Calculations on Sr2CsSbO in #123 with MACE-MPA-0 (machine-learned potential) yield a bulk modulus B_0 of 37 GPa.
With PET-OMat-S (machine-learned potential), we obtain for PtCo3N in #221 a bulk modulus B_0 of 215 GPa.
Calculations on SrNa2Br4 in #12 with PBEsol yield a bulk modulus B_0 of 15 GPa.
With PET-OMAD-S (machine-learned potential), we obtain for Mg5CaP4 in #164 a bulk modulus B_0 of 58 GPa.
With PET-OMAD-S (machine-learned potential), we obtain for ordered Cd0.5Zn0.5Se0.25Te0.75 in #160 a bulk modulus B_0 of 46 GPa.
With PBEsol, we obtain for ZnSrBaB2O6 in #8 a bulk modulus B_0 of 91 GPa.
With PBEsol, we obtain for RhAgTe2 in #166 a bulk modulus B_0 of 68 GPa.
With PBEsol, we obtain for ordered K0.5Na0.5MgAs in #99 a bulk modulus B_0 of 31 GPa.